{"compound": "O-covered TiN(111) (1 ML O in the sites the next N layer would occupy), 1/3 of the O carrying H", "system": "reaction O-H* + MoO2(acac)2 → O-MoO2(acac)* + Hacac (MoO2(acac)2 = bis(acetylacetonato)dioxomolybdenum), 1.62 nm² periodic slab model", "method": "optB88-vdW//r2SCAN+rVV10", "remark": "r2SCAN+rVV10 missed its lab check on barriers; a structure isn't fully relaxed; other bonds change too; the path was followed in a higher electronic state", "TS energy relative to separated reactants [eV]": -0.21}
{"compound": "hydroxylated h-La₂O₃(0001) with 10.0 OH nm⁻²", "system": "reaction O-H* + Ru(EtCp)2 → O-Ru(EtCp)* + EtCpH (Ru(EtCp)2 = bis(ethylcyclopentadienyl)ruthenium) at a full inhibitor layer of aniline (bound by aniline + OH* → C6H6N* + H2O; 3.3 per nm²), less one molecule per cell,, 1.20 nm² periodic slab model", "method": "rev-vdW-DF2//r2SCAN+rVV10", "remark": "not checked against measurements; the slab has a lower form; the surface has many forms, and lower ones may exist", "TS energy relative to separated reactants [eV]": 1.96, "reaction barrier from the adsorbed state [eV]": 2.76, "inhibitor-induced shift in transition-state energy (inhibited minus uninhibited surface, each at its best site) [eV]": 0.51}
{"compound": "hydroxylated wurtzite ZnO(0001), with 5.6 bridging OH per nm²", "system": "reaction Hf(NMe2)4 → Hf(NMe2)3* + NMe2* (Hf(NMe2)4 = tetrakis(dimethylamido)hafnium) at a full inhibitor layer of butanethiol (bound by BuSH + OH* → C4H9S* + H2O; 5.5 per nm²), 1.44 nm² cell", "method": "r2SCAN+rVV10", "remark": "not checked against measurements; from a constrained structure, not a true saddle; the polar slab has an unscreened field", "TS energy relative to separated reactants [eV]": 9.17, "reaction barrier from the adsorbed state [eV]": 9.73, "inhibitor-induced shift in transition-state energy (inhibited minus uninhibited surface, each at its best site) [eV]": 12.19}
{"compound": "bare Cu(111) surface", "system": "reaction Ru(EtCp)2 → Ru(EtCp)* + EtCp* (Ru(EtCp)2 = bis(ethylcyclopentadienyl)ruthenium) at a full inhibitor layer of 1,3-diisopropylimidazol-2-ylidene (bound by IiPr → IiPr*; 1.3 per nm²), 1.48 nm² periodic slab model", "method": "optB88-vdW//r2SCAN+rVV10", "remark": "not checked against measurements", "TS energy relative to separated reactants [eV]": 2.11, "reaction barrier from the adsorbed state [eV]": 3.09, "E(adsorbed products) − E(separated reactants) [eV]": 1.69}
{"compound": "amorphous SiO₂ with 4.1×10¹⁴ OH/cm²", "system": "reaction O-H* + Mo(MeCp)(CO)2(NO) → O-Mo(CO)2(NO)* + MeCpH (Mo(MeCp)(CO)2(NO) = dicarbonyl(methylcyclopentadienyl)(nitrosyl)molybdenum) at a full inhibitor layer of (dimethylamino)trimethylsilane (bound by SiMe3(NMe2) + H* → SiC3H9* + C2H7N; 2.8 per nm²), 1.45 nm² periodic slab model", "method": "rev-vdW-DF2//r2SCAN+rVV10", "remark": "not checked against measurements; a higher saddle may lie on the way; a structure isn't fully relaxed; from a constrained structure, not a true saddle; one patch of a glass that a learned potential made; the slab has a lower form", "TS energy relative to separated reactants [eV]": 3.23, "reaction barrier from the adsorbed state [eV]": 3.73, "inhibitor-induced shift in transition-state energy (inhibited minus uninhibited surface, each at its best site) [eV]": 2.45}
{"compound": "bare Ru(0001)", "system": "reaction [C2H3O2]* + Ru(acac)3 → acac* + [C2H3O2]Ru(acac)2* (Ru(acac)3 = tris(acetylacetonato)ruthenium) at a full inhibitor layer of acetic acid (bound by AcOH → C2H3O2* + ½ H2; 7.6 per nm²), 1.57 nm² cell", "method": "optB88-vdW//r2SCAN+rVV10", "remark": "not checked against measurements; a structure isn't fully relaxed; a surface atom is drawn up, over an unknown barrier; from a constrained structure, not a true saddle", "TS energy relative to separated reactants [eV]": 5.06, "reaction barrier from the adsorbed state [eV]": 5.93}
{"compound": "disordered RuO₂ layer on Ru(0001), with 3.8 OH per nm² (a model of ruthenium's native oxide)", "system": "reaction O-H* + HfCp2Cl2 → O-Hf(C5H5)2Cl* + HCl (HfCp2Cl2 = dichlorobis(cyclopentadienyl)hafnium), 1.57 nm² periodic slab model", "method": "rev-vdW-DF2//r2SCAN+rVV10", "remark": "r2SCAN+rVV10 missed its lab check on barriers; a lower path may exist; its electronic state is in doubt; one patch of a glass that a learned potential made", "TS energy relative to separated reactants [eV]": -0.50}
{"compound": "bare W(110) surface", "system": "reaction Hf(NMe2)4 → Hf(NMe2)3* + NMe2* (Hf(NMe2)4 = tetrakis(dimethylamido)hafnium) at a full inhibitor layer of acetone (bound by acetone → C3H5O* + ½ H2; 4.7 per nm²), 1.48 nm² periodic slab model", "method": "r2SCAN+rVV10", "remark": "not checked against measurements; a structure isn't fully relaxed; from a constrained structure, not a true saddle", "TS energy relative to separated reactants [eV]": 2.72, "reaction barrier from the adsorbed state [eV]": 3.53, "inhibitor-induced shift in transition-state energy (inhibited minus uninhibited surface, each at its best site) [eV]": 6.30}
{"compound": "amorphous Al2O3 with 7.2 OH per nm²", "system": "reaction O-H* + MoO2Cl2 → O-MoO2Cl* + HCl at a full inhibitor layer of (dimethylamino)dimethyl(3,3,3-trifluoropropyl)silane (bound by SiMe2(C2H4CF3)(NMe2) + H* → SiC5H10F3* + C2H7N; 1.8 per nm²), 1.11 nm² cell", "method": "ωB97M-V//r2SCAN+rVV10", "remark": "not checked against measurements; from a constrained structure, not a true saddle; one patch of a glass that a learned potential made; the slab has a lower form", "TS energy relative to separated reactants [eV]": 0.41, "reaction barrier from the adsorbed state [eV]": 0.84}
{"compound": "a-Si₃N₄ slab terminated by NH₂ (4.3 nm⁻²) and NH (4.3 nm⁻²)", "system": "reaction [C2H4S2]H* + Hf(NMe2)4 → [C2H4S2]Hf(NMe2)3* + HNMe2 (Hf(NMe2)4 = tetrakis(dimethylamido)hafnium) at a full inhibitor layer of 1,2-ethanedithiol (bound by ethanedithiol + NH2* → C2H5S2* + NH3; 3.4 per nm²), 1.16 nm² periodic slab model", "method": "rev-vdW-DF2//r2SCAN+rVV10", "remark": "not checked against measurements; its edge-sharing tetrahedra may be unusually reactive; one patch of a glass that a learned potential made; the reference layer relaxed to a lower form; the slab has a lower form; the top may be a constrained point on the way into the layer", "TS energy relative to separated reactants [eV]": -0.53, "reaction barrier from the adsorbed state [eV]": 0.18}
{"compound": "amorphous HfO₂ with 6.7×10¹⁴ OH/cm²", "system": "reaction O-H* + HfCp(NMe2)3 → O-Hf(C5H5)(NMe2)2* + HNMe2 (HfCp(NMe2)3 = (cyclopentadienyl)tris(dimethylamido)hafnium) at a full inhibitor layer of 1-octanethiol (bound by OctSH + OH* → C8H17S* + H2O; 4.2 per nm²), less one molecule per cell,, 1.19 nm² periodic slab model", "method": "HSE06-D3(BJ)//r2SCAN+rVV10", "remark": "not checked against measurements; a surface atom is drawn up, over an unknown barrier; one patch of a glass that a learned potential made; the top may be a constrained point on the way into the layer", "TS energy relative to separated reactants [eV]": 1.39, "inhibitor-induced shift in transition-state energy (inhibited minus uninhibited surface, each at its best site) [eV]": 3.14}
{"compound": "Si(100)-(2×1) with one Si–NH₂ and one Si–H per dimer and all Si–NH₂ sites along the same edge of the row", "system": "reaction Si-H* + MoOCl4 → Si-(MoOCl4·H)*, 1.18 nm² periodic slab model", "method": "r2SCAN+rVV10", "remark": "this method missed its lab check on barriers", "TS energy relative to separated reactants [eV]": -0.47}